amorphous indium zinc oxide with an atomic In:Zn ratio of 1:5, Zn atom (bonded to 4 O; 3.89 Å from the defect) at interstitial H (charge -1; as H on metal; nearest metals Zn at 1.7 Å, Zn at 1.7 Å, Zn at 1.7 Å, Zn at 3.3 Å and Zn at 3.4 Å); DFT-r2SCAN (remark: not checked against measurements; a learned potential made the glass; usually not the lowest form at this charge; without the cell's charged background, about 0.2 eV higher per unit of positive charge; with the core hole its sign may differ); initial-state ΔBE(Zn 1s) vs. the Zn mean in the defect-free film: 0.30 eV; initial-state zinc 1s core-electron binding energy minus that of the same atom without the defect: -0.06 eV
amorphous In-Ga-Zn oxide (In:Ga:Zn = 2:1:3), Zn atom (bonded to 4 O; 3.81 Å from the defect) at two interstitial H from a split H2 (charge 0; as one H on metal and a hydroxyl; the metals nearest to either H are Zn at 1.7 Å, Zn at 1.8 Å, Zn at 2.2 Å, In at 2.6 Å and In at 2.8 Å); DFT-r2SCAN (remark: not checked against measurements; a learned potential made the glass; with the core hole its sign may differ); initial-state ΔBE(Zn 1s) vs. the Zn mean in the defect-free film: 0.10 eV; initial-state zinc 1s core-electron binding energy minus that of the same atom without the defect: -0.02 eV